Simulation summary

Compound  System  Method  Remark  Result
bare copper(111)  reaction Ru(EtCp)2 → C14H17Ru* + H* (by C-H scission; Ru(EtCp)2 = bis(ethylcyclopentadienyl)ruthenium) at a full inhibitor layer of 1-hexene (bound by BuCHCH2 → C6H11* + ½ H2; 2.7 per nm²), less one molecule per cell,, supercell area 1.48 nm², p_gas = 10 Pa  transition-state theory on optB88-vdW//r2SCAN+rVV10  not checked against measurements; an unconfirmed saddle; with estimated vibrations  activation energy for reaction out of the adsorbed state from the Arrhenius equation at 250 °C 1.31 eV; log10 of the forward rate constant from the adsorbed state (s⁻¹) at 250 °C 1.3; log10 of the backward rate constant (s⁻¹) at 250 °C 5.2; log10 of the reactive sticking coefficient at 250 °C -4.4
bare TiN(100) slab  Mo(CO)6 adsorbed on a full inhibitor layer of 1-octanethiol (bound by OctSH → C8H17S* + ½ H2; 5.6 per nm²), supercell area 1.78 nm², p_gas = 10 Pa  transition-state theory on rev-vdW-DF2//r2SCAN+rVV10  not checked against measurements; with estimated vibrations  log10 θeq of the intact molecule at 250 °C, neglecting reactions -10.9
(001)-oriented monoclinic HfO2 with an aminated surface of 3.8 NH2 bridges and 3.8 OH bridges per nm²  reaction [C6H6N]* + MoO2Cl2 → Cl* + [C6H6N]MoO2Cl at a full inhibitor layer of aniline (bound by aniline + NH2* → C6H6N* + NH3; 3.8 per nm²), 1.06 nm² supercell  optB88-vdW//r2SCAN+rVV10  not checked against measurements; an unconfirmed saddle; the slab has a lower form  apparent barrier (transition state vs. separated reactants) 0.50 eV; transition-state energy relative to the adsorbed state 1.14 eV
bare tungsten(110)  Mo(C6H6)2 adsorbed on a full inhibitor layer of butanethiol (bound by BuSH → C4H9S* + ½ H2; 6.1 per nm²), 1.48 nm² supercell  optB88-vdW//r2SCAN+rVV10  not checked against measurements; a structure isn't fully relaxed  adsorption energy of the intact molecule, negative when bound -0.75 eV
bare Co(0001)  reaction Ru(chd)(CO)3 → C9H7O3Ru* + H* (by C-H scission; Ru(chd)(CO)3 = tricarbonyl(1,3-cyclohexadiene)ruthenium), 0.84 nm² cell  optB88-vdW//r2SCAN+rVV10  not checked against measurements  reaction energy before product desorption, relative to the separated reactants -2.24 eV
amorphous Al2O3 with 7.2 OH/nm²  reaction O-H* + Ru(dmpd)2 → O-Ru(dmpd)* + Hdmpd (Ru(dmpd)2 = bis(2,4-dimethylpentadienyl)ruthenium), 2.22 nm² supercell  rev-vdW-DF2//r2SCAN+rVV10  not checked against measurements; one patch of a glass that a learned potential made; the slab has a lower form  reaction energy before product desorption, relative to the separated reactants -0.26 eV; reaction energy to the fully separated products, referenced to the separated reactants 0.49 eV; desorption energy of the gaseous by-product 0.75 eV
amorphous SiO2 with 4.1 OH/nm²  reaction O-[C10H23Si]* + Hf(NMe2)4 → O-Hf(NMe2)3* + [C10H23Si]NMe2 (Hf(NMe2)4 = tetrakis(dimethylamido)hafnium) at a full inhibitor layer of (dimethylamino)dimethyl(octyl)silane (bound by SiMe2(nOct)(NMe2) + H* → SiC10H23* + C2H7N; 2.8 per nm²), 1.45 nm² supercell  optB88-vdW//r2SCAN+rVV10  not checked against measurements; one patch of a glass that a learned potential made; the slab has a lower form  apparent barrier (transition state vs. separated reactants) 1.68 eV; transition-state energy relative to the adsorbed state 3.00 eV; reaction energy before product desorption, relative to the separated reactants 0.89 eV; reaction energy to the fully separated products, referenced to the separated reactants 0.89 eV
bare ruthenium(0001)  reaction CoCp2 → C10H9Co* + H* (by C-H scission; CoCp2 = bis(cyclopentadienyl)cobalt) at a full inhibitor layer of (dimethylamino)trimethylsilane (bound by SiMe3(NMe2) → SiC5H14N* + ½ H2; 1.9 per nm²), 1.57 nm² supercell  r2SCAN+rVV10  an unconfirmed saddle; the inhibitors move aside, over an unknown barrier  reacting C-H distance at the transition state 1.45 Å; reacting H-Ru distance at the transition state 1.67 Å; reacting C-Ru distance at the transition state 2.07 Å
bare TiSi2 (C54) (001)  H2 adsorbed on a full inhibitor layer of trimethoxy(propyl)silane (bound by Si(nPr)(OMe)3 → SiC5H13O2* + CH3O*; 1.3 per nm²), 1.57 nm² supercell  transition-state theory on rev-vdW-DF2//r2SCAN+rVV10  r2SCAN+rVV10 missed its lab check on layers' densities and losses; the slab has a lower form  Arrhenius Ea for molecular desorption at 250 °C 0.26 eV; decadic logarithm of the molecular desorption rate constant in s⁻¹ at 150 °C 11.7; decadic logarithm of the molecular desorption rate constant in s⁻¹ at 250 °C 12.3; decadic logarithm of the molecular desorption rate constant in s⁻¹ at 350 °C 12.7; decadic logarithm of the molecular desorption rate constant in s⁻¹ at 450 °C 13.0
amorphous MoO3 with 4.1 OH/nm² (model of the native oxide on Mo)  reaction O-H* + MoCl5 → O-MoCl4* + HCl at a full inhibitor layer of bis(dimethylamino)dimethylsilane (bound by SiMe2(NMe2)2 + H* → SiC4H12N* + C2H7N; 2.0 per nm²), less one molecule per cell,, 1.46 nm² supercell  optB88-vdW//r2SCAN+rVV10  not checked against measurements; one patch of a glass that a learned potential made; the reference layer relaxed to a lower form; the top may be a constrained point on the way into the layer  apparent barrier (transition state vs. separated reactants) -1.14 eV; increase in TS energy caused by the inhibitor, relative to the uninhibited surface, each at its best site -0.70 eV
bare Mo(110)  triisobutylaluminium adsorbed on a full inhibitor layer of aniline (bound by aniline → C6H6N* + ½ H2; 2.6 per nm²), less one molecule per cell,, 1.54 nm² cell, gas at 10 Pa  transition-state theory on rev-vdW-DF2//r2SCAN+rVV10  not checked against measurements; with estimated vibrations  log10 θeq of the intact molecule at 250 °C, neglecting reactions -1.0
amorphous Ta2O5 (4.7 OH per nm²) after chemisorption of Mo(PhEt)2 as O-Mo(PhEt)(PhEt·H)* at O-H* sites, with no ligand released  reaction Mo(PhEt)(PhEt·H)* + H2 → MoH(PhEt)(PhEt·H)* + H* (with that H on an atom that held the fragment), 1.27 nm² supercell  HSE06-D3(BJ)//r2SCAN+rVV10  not checked against measurements; one patch of a glass that a learned potential made; the precursor's own reaction is doubtful; the reference surface isn't in its lowest form; the slab has a lower form; the surface rearranged as it relaxed  reaction energy before product desorption, relative to the separated reactants 0.91 eV